## Ga3AlP4 [P-43m], interstitial Pd, an ordered alloy, with the pure elements as reservoirs
rev-vdW-DF2 with HSE06 band edges results
remark: a lower state may be missing; not checked against measurements
formation energy with Fermi level in mid gap: 1.18 eV
most stable charge with Fermi level in mid gap: 0.00 e

## P on Si's site near the interface of nitrided SiO2 on the polar faces of 4H-SiC, 3.3 Å into the 4H-SiC from interface 1, the Si face, (0001), of 4H-SiC against nitrided SiO2
TASK results
remark: one site in one model; shallow levels aren't counted
stable charge with the Fermi level at the VBM of 4H-SiC: 1 e
stable charge with the Fermi level at the CBM of 4H-SiC: -1 e

## H₃O⁺-assisted hydrolysis of WO₂(OH)–OWO₂OH (a cluster mimicking WO₃) at the W–O bond in water, no further explicit waters, etchant at 1 mol/L, hydrolysis
ωB97M-V/SMD//B3LYP-D4 results
remark: this method missed its lab check; the change with temperature is unreliable; rough, as its top isn't a saddle; the metal has fewer neighbors than in many solids, so may react far more easily than its film; the metal may hold too few waters; with so few waters the barrier may be far off; ωB97M-V's barriers on metals are below measured ones; forms with a further bridge, which can be much lower, were left out
Gibbs energy barrier at 80 °C (largest rise from the reactants or any minimum reached first): 33.1 kJ/mol
log10 of the Eyring rate per bond in s⁻¹ (80 °C, 1 mol/L of etchant): 8.0
Gibbs energy barrier at 160 °C (largest rise from the reactants or any minimum reached first): 42.2 kJ/mol
log10 of the Eyring rate per bond in s⁻¹ (160 °C, 1 mol/L of etchant): 7.9

## α-cristobalite SiO2(101) with 4.9 single silanols per nm², reaction O-GaEt2* + O3 → O-GaEt(CH2CH2-OOOH)* (oxidant's insertion; following O-H* + GaEt3 → O-GaEt2* + C2H6; the grafted Ga is bonded to one O and one OH of the surface), 1.63 nm² cell
r²SCAN+rVV10 results
remark: an electron probably moves on adsorption; the surface has already gained unpaired spins
zero-point correction to the activation barrier (from the adsorbed state): -0.09 eV
zero-point correction to the adsorption energy before reaction: -0.02 eV

## GaP [#216], P recoil, bonded to 4 Ga, 144-atom cell at 0 K, kicked along [1 0.08 0.09], 55° from pointing at a bonded neighbour, on a line that passes 1.4 Å from the Ga atom 4.3 Å ahead, one trajectory after a recoil of 15.7 eV
HSE06 on r²SCAN geometries results
remark: not checked against measurements
energy stored in the relaxed damage: 7.58 eV

## H-terminated Si₀.₅Ge₀.₅(100)-(2×1) (one H per dimer atom), band of the rock of CH3 bonded to N (mixed with the rock of CH3 bonded to C; the lower in wavenumber of 2 such; 6 modes per cell) at the reacting site after the step Si-H* + Hf(NEtMe)4 → Si-Hf(NEtMe)3* + HNEtMe, 1.2 nm² cell
PBEsol results
remark: not checked against measurements; one random arrangement of the alloy; the product may have lower forms; rough, from few k-points
infrared intensity (per cell, summed over both in-plane directions): 8.3 km/mol

## saddle point for the gas-phase Ga(CH₃)F₂ + HF → GaF₃ + CH₄ protonolysis reaction, singlet path
ωB97X-D3(BJ) results
H-C distance (forming bond): 1.42 Å
H-C Mayer bond order (forming bond): 0.42

## tetragonal (P42/nmc) Hf0.75Zr0.25O2 with Gd on 6.25% of the cation sites and compensating vacancies on 1.56% of the O sites, stress-free, one quasi-random Hf23Zr7Gd2O63 cell
HSE06 results
remark: not checked against measurements
shortest edge of the pseudocubic cell: 5.086 Å
middle edge of the pseudocubic cell: 5.099 Å
longest edge of the pseudocubic cell: 5.180 Å

## WN [#221], interstitial Nb (Nbᵢ) diffusion
RPBE on r²SCAN geometries results
remark: not checked against measurements; a lower path may be missing
migration barrier (along [001]): 6.54 eV
upper bound on the migration barrier (in all three dimensions): 7.16 eV
solution energy at the highest saddle (against bulk Nb): 6.00 eV

## reaction Al(N(CH3)2)3* → Al(N(CH3)2)2* + N(CH3)2* on Al-terminated θ-CuAl2(001) precovered with 8.2 Cl per nm², 1.83 nm² cell
RPBE//rev-vdW-DF2 results
remark: the surface itself rearranges; the layer rearranges into a higher form than its reference, and a lower one may exist; getting through the layer probably has a higher barrier; only an estimate, as no saddle converged; it binds differently on the clean surface
energy of the transition state less that on the clean surface, both relative to the gas: 4.02 eV

## O vacancy near the interface of amorphous Al₂O₃ on cubic bixbyite In₂O₃(001), 0.1 Å into the bixbyite In2O3 from interface 2, at a site bonded to 1 Al + 2 In
HSE06 results
remark: one site in one model; one charge is only metastable; this method missed its lab check; includes rebonding
vertical level above valence band of bixbyite In2O3 (charge +1 to +2): 1.85 eV
relaxation energy after the vertical transition (charge +1 to +2): 1.20 eV
mass-weighted displacement ΔQ between the charge states (+2/+1): 4.9 amu^½ Å

## a vacancy of In beside an adatom of H in free-standing monolayer InSe
rev-vdW-DF2 results
remark: not checked against measurements
formation energy when neutral (from H2 gas and solid In): 1.80 eV

## Pca2_1 ZrO₂ (001) slab in vacuum (3 cation layers), polar axis c, bare
r²SCAN+rVV10 results
remark: this method missed its lab check; it may have no barrier to the lower form; only metastable
change from the bulk in the spacing between cation layers 1 and 2 (counted from the polarization's positive face): -3.4 %
change from the bulk in the spacing between cation layers 2 and 3 (counted from the polarization's positive face): -0.6 %

## amorphous In-Ga mixed oxide with a molar In-to-Ga ratio of 1:2, O atom (bonded to 3 Ga; 3.59 Å from the defect) at interstitial H (charge +1; as a hydroxyl; nearest metals Ga at 2.5 Å, Ga at 2.6 Å, Ga at 2.8 Å, Ga at 2.9 Å and In at 3.1 Å)
LAK on r²SCAN geometries results
remark: such values missed their lab check; a learned potential made the glass; includes a lasting rearrangement of the glass
quadrupole coupling C_Q of ¹⁷O: 4.99 MHz

## amorphous In-Zn mixed oxide with a molar In-to-Zn ratio of 2:1, O atom (bonded to 2 In and 2 Zn; 2.79 Å from the defect) at an O vacancy (charge 0; the missing O was bonded to 3 In; nearest metals In at 1.6 Å, In at 2.0 Å, In at 2.1 Å, Zn at 3.6 Å and Zn at 3.6 Å)
r2SCAN results
remark: not checked against measurements; a learned potential made the glass; with the core hole its sign may differ
initial-state O 1s binding-energy shift (relative to its element's mean in the defect-free film): 0.12 eV
initial-state O 1s binding-energy shift (relative to the same atom without the defect): 0.27 eV

## bare Pd(111), ordered monolayer of the phosphonic acid C6H7O3P (R-PO(OH)2 → RPO3H* + ½ H2, R = phenyl), 3.81 molecules per nm², 2 per cell
rev-vdW-DF2 results
remark: this kind of calculation missed its lab check; r2SCAN+rVV10's magnetism here may be an artefact
monolayer thickness (from the uncoated surface's top atom to the molecules', not counting H): 6.8 Å

## Pca2_1 HfO₂ (101) slab in vacuum (8 cation layers), polar axis c, with 1 H2O taken up on each face and 1 × (H⁺ taken off on the positive face and H⁺ added on the negative face) per 36 Å² cell
HSE06 on r²SCAN+rVV10 geometries results
remark: not checked against measurements; the bare film is only metastable
energy change from the bare film (per cell, taking up H2O, negative if favorable): -4.751 eV

## C-type Y₂O₃, complex of Zr incorporated on the Y sublattice and Ca incorporated on the Y sublattice, charge +1, spin 1/2, on the Y site with 6 O at a mean 2.28 Å and the Y site with 6 O at a mean 2.28 Å, about C1 symmetry, nucleus: O with 3 Y at 2.24 to 2.29 Å and 1 Ca at 2.35 Å, 2.95 Å from the atom with the most spin
HSE06 results
principal ¹⁷O hyperfine value (smallest in size): 1.63 MHz
principal ¹⁷O hyperfine value (middle in size): 1.68 MHz
principal ¹⁷O hyperfine value (largest in size): -11.4 MHz
core-polarization part of the isotropic ¹⁷O hyperfine coupling: 3.56 MHz

## PbS [#225], cleavage along the (111) plane, cut between atomic planes 1.73 Å apart, with Pb outermost on one side and S on the other
r2SCAN results
remark: on a k-mesh that may miss the band edges
calculated band gap (at a rigid opening of 1.05 Å): 0.31 eV
calculated band gap (at a rigid opening of 1.4 Å): 0.00 eV
calculated band gap (at a rigid opening of 1.9 Å): 0.00 eV
calculated band gap (at a rigid opening of 2.6 Å): 0.00 eV
calculated band gap (at a rigid opening of 3.6 Å): 0.00 eV

## silicon-rich amorphous SiN:H network in which H makes up 13% of the atoms (Si₅₂N₅₆H₁₆ cell), reaction Si-H + NH3 → Si-NH2 + H2 of one molecule with one Si-H bond, lowest found in a search over such bonds
rev-vdW-DF2 on r²SCAN+rVV10 geometries results
remark: the same calculation in r2SCAN+rVV10 missed its lab check on reaction energies; the glass is a bond-switching model
reaction energy (from the free gas and the empty glass, with the by-product removed to the gas, negative if favourable): -0.81 eV

## wurtzite AlN [P63mc], Ti on Al's site next to interstitial H, net spin 0 μB at charge 0 and 1 μB at charge -1
HSE06 results
remark: such values missed their lab check
relaxation energy (charge 0, from the geometry of charge -1): 0.77 eV
Huang Rhys factor (charge 0, from the geometry of charge -1): 8.7
effective phonon energy (charge 0, along the 0/-1 configuration coordinate): 81 meV
relaxation energy (charge -1, from the geometry of charge 0): 0.77 eV
Huang Rhys factor (charge -1, from the geometry of charge 0): 9.0
effective phonon energy (charge -1, along the 0/-1 configuration coordinate): 78 meV

## SiH₂I₂* → SiH₂I* + I* step on Si-terminated t-MoSi₂(112) at a PF₃ precoverage of 4.0 nm⁻², 1.24 nm² cell
optB88-vdW//rev-vdW-DF2 results
remark: the same calculation in rev-vdW-DF2 missed its lab check on clean surfaces' barriers; the surface itself rearranges; the layer rearranges into a lower form than its reference; an adsorbed state may be short-lived; the layer has a lower arrangement that the search missed; counts from the reactant's rearranged layer; the top may be too high, as its layer is in a higher form than the reactant's; the search may have missed a lower arrangement of the layer; only an estimate, as no saddle converged
activation barrier from the adsorbed reactant: 0.48 eV

## near-interface As_Ga in the Al₂O₃/As-terminated In₀.₅Ga₀.₅As(001) system, 5.4 Å into the In0.5Ga0.5As from interface 2, the lower As-terminated (001) face of In0.5Ga0.5As against Al2O3, at a site bonded to 4 As, Fermi level at the VBM of In0.5Ga0.5As, against grey As and α-Ga
HISS results
remark: one site in one model; a hybrid's energy for a metal is a doubtful reference; not checked against measurements
formation energy (charge +2): 1.65 eV
formation energy (charge +1): 1.82 eV
formation energy (charge 0): 2.27 eV
formation energy (charge -1): 3.47 eV

## the gas-phase ion-pair formation e⁻ + TePhCl → TeCl⁻ + Ph⁺ + e⁻
PBE0-D3(BJ)//ωB97X-D3(BJ) results
remark: not checked against measurements
thermochemical threshold energy at 0 K: 8.65 eV